DFT results

| compound | symmetry | case | method | remark | result | observed |
|---|---|---|---|---|---|---|
| rhombohedral ordered Rb₀.₅K₀.₅Ba₀.₅Sr₀.₅Br₃ | R3 | in the unit cell of RbKBaSrI₆ | r2SCAN | without LO-TO splitting | ω_max(Γ) 115 cm^-1 | - |
| BeTe | F-43m | -2.25% uniaxial strain along [110], other dimensions held | r2SCAN | - | wavenumber of the lowest-lying optical phonon at the Brillouin zone centre (negative if imaginary) 463.5 cm^-1 | - |
| A15 W3Si | Pm-3n | - | HSE06 | - | formation energy -0.04 eV per atom | - |
| tetragonal Ba₃HgN₂O | P4/mmm | - | PBEsol | - | polycrystalline shear modulus in the Voigt-Reuss-Hill approximation 31.94 GPa; Young's modulus (Voigt–Reuss–Hill average) 81.78 GPa; C11 92.48 GPa; C12 35.16 GPa; C13 37.38 GPa; C33 175.8 GPa | - |
| tetragonal InGa₂ | I4/mmm | - | HSEsol | - | average DOS within approximately ±0.2 eV of the Fermi level 0.304 states/eV per atom; average band velocity magnitude at EF 13.29 10⁵ m/s | - |
| Ca2RuNi2 | Immm | - | PET-OMat-S (machine-learned potential) | without LO-TO splitting | ω_max(Γ) 253 cm^-1 | - |
| InAl3Sb3As | P3m1 | - | PBEsol | - | computed Eg 0.00 eV | - |
| hexagonal SrPtCu₄ | P6̄m2 | - | TM | - | formation energy -0.16 eV per atom | - |
| CaLaIr2 | Fm-3m | - | PBEsol | - | mean atomic volume 20.5 Å³ per atom | - |
| RbHCl2 | I4/mcm | - | PBEsol | - | static relative permittivity 7.3 | - |
| monoclinic ZrTi₂SnS₈ | P2/m | under biaxial strain of +1.5% in the (001) plane, other dimensions fixed | r2SCAN+D3(BJ) | - | average nearest-neighbour interatomic distance 2.503 Å; shortest Zr nearest-neighbour distance 2.545 Å; maximum distance from Zr to its first-shell neighbors 2.590 Å | - |
| rhombohedral TlBiS₂ | R3̄m | at 1 GPa | HSE06 | - | computed smallest valence-to-conduction band gap at the same k-point 0.825 eV | TlBiS2 (R-3m) at ambient pressure: band gap 0.4 eV |
| Mg2CdZnSe4 | P-4m2 | - | MACE-MPA-0 (machine-learned potential) | - | formation energy -0.96 eV per atom | - |
| rhombohedral YNaSTe | R3m | in the unit cell of YInSTe | r2SCAN | without LO-TO splitting | ω_max(Γ) 243 cm^-1 | - |
| rhombohedral ZnS | R3m | (0001)-plane biaxial strain: +1.5% | DD-r2SCANH | - | computed Eg 3.74 eV | unstrained ZnS (cubic, F-43m): band gap 3.8 eV (single crystal) |
| rhombohedral ordered Cd₀.₇₅Zn₀.₂₅S₀.₂₅Te₀.₇₅ | R3m | (112̄0)-plane biaxial strain: +1.5% | r2SCAN | - | wavenumber of the lowest-lying optical phonon at the Brillouin zone centre (negative if imaginary) 25.80 cm^-1 | - |
| monoclinic Cd₃Hg₃Se₂S₄ | Cm | - | PET-MAD-S 1.6 (machine-learned potential) | - | formation energy -0.51 eV per atom | - |
| Ba2SrPbTe4 | P2/m | - | AM05 | doubtful: it includes the strain energy of another functional's geometry | formation energy -1.39 eV per atom | - |
| trigonal HfSnPtS₆ | P3m1 | - | r2SCAN-L | - | hole effective mass mh* harmonically averaged over directions 1.462 mₑ | - |
| tetragonal ZrAlC₂ | P4/mmm | - | HISS+SOC | - | mean atomic volume 11.6 Å³ per atom | - |
| tetragonal RbK₂ReO₄ | I4̄ | (001)-plane biaxial strain: -1.6% | r2SCAN+rVV10 | - | strain energy 2.587 meV atom⁻¹; mean in-plane stress (negative in compression) -1.387 GPa | - |
| tetragonal Sb₄AlN₅ | I4̄m2 | - | r2SCAN+D3(BJ)-ATM+SOC | - | average DOS within approximately ±0.2 eV of the Fermi level 0.346 states/eV per atom | - |
| trigonal Hf₂N₂Se | P3̄m1 | - | PBEsol | - | energy relative to the P63/mmc phase 15.83 meV atom⁻¹ | - |
| hexagonal Cu₃N | P6₃22 | - | r2SCAN | - | crystal density 7.854 g cm⁻³; average nearest-neighbour interatomic distance 1.973 Å; unit-cell parameter a 4.760 Å; lattice constant c 4.410 Å; average Cu-site bond length (2 nearest neighbors) 1.973 Å | Cu3N (phase not stated): density 5.84 g/cm³ (cubic crystals) |